interstitial O near the Si(110)/SiO₂ interface, 0.3 Å into the Si from interface 1, bonded to 3 Si at charge +2, bonded to 2 Si at charge 0 by DFT-HSE06 (remark: one site in one model; one charge is only metastable; its depth differs with its charge; this method missed its lab check; includes rebonding) => mass-weighted distortion ΔQ (+2/0) 15.9 amu^½ Å
wurtzite gallium nitride, N-site F (FN), net spin 0 μB at charge +2 and 1 μB at charge +1 by DD-r2SCAN (remark: one charge is never the lowest (negative U)) => total mass-weighted distortion ΔQ (+2/+1) 3.39 amu^½ Å, maximum atomic displacement between charge states +2 and +1 0.67 Å
zinc blende SiGe, Si-site Cd (CdSi), an ordered alloy, net spin 1 μB at charge -1 and 0 μB at charge -2 by HISS => total mass-weighted distortion ΔQ (-1/-2) 1.83 amu^½ Å, maximum atomic displacement between charge states -1 and -2 0.10 Å
interstitial H near the interface of HfO2/SiO2 on Si(001), 0.2 Å into the amorphous SiO2 from interface 1, the upper (001) face of Si against SiO2, bonded to 2 Si at charge +1, bonded to 1 Si at charge -1 by DFT-HSE06 (remark: one site in one model; its depth differs with its charge; this method missed its lab check; includes rebonding) => mass-weighted distortion ΔQ (+1/-1) 7.3 amu^½ Å
diamond cubic Si in Fd-3m, Au on Si's site next to Te on Si's site, net spin 1 μB at charge 0 and 0 μB at charge -1 by DFT-r2SCAN => total mass-weighted distortion ΔQ (0/-1) 2.23 amu^½ Å, maximum atomic displacement between charge states 0 and -1 0.11 Å
HfO2 in Pca21, Ta on Hf's site, net spin 1 μB at charge -4 and 0 μB at charge -5 by DFT-HSE06 (remark: an unsure charge correction) => total mass-weighted distortion ΔQ (-4/-5) 2.55 amu^½ Å, maximum atomic displacement between charge states -4 and -5 0.13 Å
4H-silicon carbide, Si-site Rh (RhSi), on the hexagonal site of Si, net spin 0 μB at charge +1 and 1 μB at charge 0 by DFT-HSE06 => total mass-weighted distortion ΔQ (+1/0) 0.75 amu^½ Å, maximum atomic displacement between charge states +1 and 0 0.10 Å
monoclinic zirconium dioxide, Zr-site Cr (CrZr), net spin 2 μB at charge 0 and 3 μB at charge -1 by DFT-r2SCAN => total mass-weighted distortion ΔQ (0/-1) 1.86 amu^½ Å, maximum atomic displacement between charge states 0 and -1 0.13 Å
interstitial hydrogen near the interface between amorphous HfO₂ and the underlying amorphous InGaZnO₄, 1.8 Å into the amorphous HfO2 from interface 1, bonded to 1 O at charge +1, bonded to 1 In + 1 Zn at charge -1 by DFT-HSE06 (remark: one site in one model; one charge is only metastable; its depth differs with its charge; this method missed its lab check; includes rebonding) => mass-weighted distortion ΔQ (+1/-1) 11.3 amu^½ Å
O-vacancy defect near the interface between Si₄O₅N₂ and Si(001), 0.6 Å into the amorphous Si4O5N2 from interface 1, at a site bonded to 2 Si by DFT-HSE06 (remark: one site in one model; one charge is only metastable; this method missed its lab check) => mass-weighted distortion ΔQ (+2/0) 9.7 amu^½ Å
monoclinic InGaZnO₄ (IGZO) in #10, In vacancy defect adjacent to Zn-site Li (VIn–LiZn), with its cations ordered, on the In site with 6 O neighbours at a mean 2.19 Å, net spin 2 μB at charge -2 and 1 μB at charge -3 by DD-r2SCAN (remark: one charge is never the lowest (negative U); the pair isn't bound at some charges) => total mass-weighted distortion ΔQ (-2/-3) 3.07 amu^½ Å, maximum atomic displacement between charge states -2 and -3 0.19 Å
alpha-aluminum oxide in #167, Al-site Pd (PdAl), net spin 0 μB at charge +1 and 1 μB at charge 0 by HISS => total mass-weighted distortion ΔQ (+1/0) 1.41 amu^½ Å, maximum atomic displacement between charge states +1 and 0 0.16 Å
β-silicon nitride in #176, Si-site Os (OsSi), net spin 1 μB at charge -5 and 0 μB at charge -6 by DFT-r2SCAN (remark: an unsure charge correction) => total mass-weighted distortion ΔQ (-5/-6) 1.34 amu^½ Å, maximum atomic displacement between charge states -5 and -6 0.12 Å
near-interfacial V_O in an amorphous HfO₂/InGaZn₄O₇ bilayer, both layers amorphous, 2.7 Å into the amorphous InGaZn4O7 from interface 1, at a site bonded to 1 Ga + 3 Zn by DFT-HSE06 (remark: one site in one model; one charge is only metastable; the glass itself may hold the carrier; includes a wider rearrangement of the stack; not converged with the cell's size; a lower structure may be missing; this method missed its lab check; includes rebonding) => mass-weighted distortion ΔQ (+2/0) 26.3 amu^½ Å
alpha-quartz silica, Si vacancy defect (VSi), net spin 0 μB at charge -2 and 1 μB at charge -3 by DFT-r2SCAN (remark: an unsure charge correction) => total mass-weighted distortion ΔQ (-2/-3) 8.23 amu^½ Å, maximum atomic displacement between charge states -2 and -3 1.23 Å
diamond-cubic germanium, H in an interstitial position adjacent to a lattice vacancy (Hᵢ–Vac(Ge)), net spin 0 μB at charge -1 and 1 μB at charge -2 by DFT-HSE06 (remark: the spin is unsure) => total mass-weighted distortion ΔQ (-1/-2) 2.58 amu^½ Å, maximum atomic displacement between charge states -1 and -2 0.12 Å
near-interfacial V_O in an amorphous SiO₂/InGaZnO₄ bilayer, both layers amorphous, 0.1 Å into the amorphous SiO2 from interface 2, at a site bonded to 2 In + 1 Si by DFT-HSE06 (remark: one site in one model; a nearby site is lower; a lower state of another sort isn't counted; this method missed its lab check; includes rebonding) => mass-weighted distortion ΔQ (+2/0) 21.3 amu^½ Å
an N vacancy near the interface of pseudomorphic Al0.25Ga0.75N on GaN(0001), 0.9 Å into the GaN from interface 2, the N face, (000-1), of GaN against Al0.25Ga0.75N, at a site bonded to 1 Al + 3 Ga by DFT-HSE06 (remark: one site in one model; this method missed its lab check; includes rebonding) => mass-weighted distortion ΔQ (+3/+1) 7.4 amu^½ Å
interstitial H near the Si₀.₇₅Ge₀.₂₅/Si(001) interface, with the Si₀.₇₅Ge₀.₂₅ pseudomorphic, 1.3 Å into the Si0.75Ge0.25 from interface 1, bonded to 2 Si at charge +1, bonded to 1 Si at charge -1 by DFT-HSE06 (remark: one site in one model; its depth differs with its charge; this method missed its lab check; includes rebonding) => mass-weighted distortion ΔQ (+1/-1) 4.9 amu^½ Å
near-interface interstitial H atom in the Al₂O₃-on-GaN(0001) stack, 0.8 Å into the GaN from interface 2, the N face, (000-1), of GaN against Al2O3, bonded to 1 N at charge +1, bonded to 3 Al at charge -1 by DFT-HSE06 (remark: one site in one model; a metastable level; the H stays a proton, with its electrons on the stack's own atoms; its depth differs with its charge; this method missed its lab check; includes rebonding) => mass-weighted distortion ΔQ (0/-1) 6.9 amu^½ Å
ZB indium phosphide, In-site Au (AuIn), net spin 1 μB at charge -1 and 0 μB at charge -2 by DD-r2SCAN => total mass-weighted distortion ΔQ (-1/-2) 2.58 amu^½ Å, maximum atomic displacement between charge states -1 and -2 0.08 Å
beta-gallium(III) oxide in #12, Ga vacancy defect (VGa), on the Ga site with 4 O neighbours at a mean 1.84 Å, net spin 2 μB at charge -1 and 1 μB at charge -2, in a metastable form at charge -1 by DD-r2SCAN (remark: one charge is never the lowest (negative U)) => total mass-weighted distortion ΔQ (-1/-2) 2.56 amu^½ Å, maximum atomic displacement between charge states -1 and -2 0.15 Å
Si2N2O in Cmc21, vacancy of O, net spin 1 μB at charge +1 and 0 μB at charge 0 by DFT-r2SCAN (remark: one charge is never the lowest (negative U)) => total mass-weighted distortion ΔQ (+1/0) 2.82 amu^½ Å, maximum atomic displacement between charge states +1 and 0 0.32 Å
interstitial H near the Si(001)/Al₂O₃ interface, 0.2 Å into the Si from interface 2, the lower (001) face of Si against Al2O3, bonded to 1 O at charge +1, bonded to 1 Si at charge -1 by DFT-HSE06 (remark: one site in one model; not converged with the cell's size; its depth differs with its charge; this method missed its lab check; includes rebonding) => mass-weighted distortion ΔQ (+1/-1) 15.5 amu^½ Å
monoclinic HfZrO₄ (HZO) in #7, Hf-site Mg (MgHf), net spin 0 μB at charge 0 and 1 μB at charge -1 by HISS (remark: the same atoms are lower as another defect; one charge is never the lowest (negative U)) => total mass-weighted distortion ΔQ (0/-1) 5.65 amu^½ Å, maximum atomic displacement between charge states 0 and -1 0.99 Å
CuAu-I ordered GaInAs₂, In vacancy defect (VIn), net spin 2 μB at charge -1 and 1 μB at charge -2 by DFT-r2SCAN (remark: one charge would lose its carrier to a band) => total mass-weighted distortion ΔQ (-1/-2) 2.82 amu^½ Å, maximum atomic displacement between charge states -1 and -2 0.09 Å
V_O defect in the interface region of SiO₂ on GaN(1-100), 3.5 Å into the amorphous SiO2 from interface 2, at a site bonded to 2 Si by DFT-HSE06 (remark: one site in one model; a metastable level; this method missed its lab check; includes rebonding) => mass-weighted distortion ΔQ (+1/0) 10.5 amu^½ Å
dangling O bond (O bonded to only one Hf) near the amorphous HfO₂/single-layer WSe₂ interface, 1.3 Å into the amorphous HfO2 from interface 1 by HSE06+D3(BJ) (remark: one site in one model; this method missed its lab check; includes rebonding) => mass-weighted distortion ΔQ (+1/-1) 31.4 amu^½ Å
w-aluminum nitride, Al vacancy defect adjacent to Al-site Be (VAl–BeAl), net spin 0 μB at charge -2 and 1 μB at charge -3 by HISS (remark: the spin is unsure; may be a broken-symmetry spin state; the pair isn't bound at some charges) => total mass-weighted distortion ΔQ (-2/-3) 1.31 amu^½ Å, maximum atomic displacement between charge states -2 and -3 0.13 Å
interface-adjacent H interstitial at the coherent Al₀.₂₅Ga₀.₇₅As/GaAs(001) heterointerface, 5.6 Å into the Al0.25Ga0.75As from interface 1, bonded to 1 As + 1 Ga at charge +1, bonded to 1 Al at charge -1 by DFT-HSE06 (remark: one site in one model; this method missed its lab check; includes rebonding) => mass-weighted distortion ΔQ (+1/-1) 9.0 amu^½ Å
near-interfacial V_O in an amorphous ZrO₂/Al₂O₃ bilayer, both layers amorphous, 3.0 Å into the amorphous Al2O3 from interface 1, at a site bonded to 3 Al by DFT-HSE06 (remark: one site in one model; the glass itself may hold the carrier; not converged with the cell's size; a lower structure may be missing; this method missed its lab check; includes rebonding) => mass-weighted distortion ΔQ (+2/0) 14.8 amu^½ Å
dangling O bond (O bonded to only one Al) near the amorphous Al₂O₃/single-layer WSe₂ interface, 1.0 Å into the amorphous Al2O3 from interface 2 by HSE06+D3(BJ) (remark: one site in one model; one charge is only metastable; a nearby site is lower; a lower state of another sort isn't counted; the defect moves or rebonds away from this site; not converged with the cell's size; this method missed its lab check; includes rebonding) => mass-weighted distortion ΔQ (+1/-1) 27.4 amu^½ Å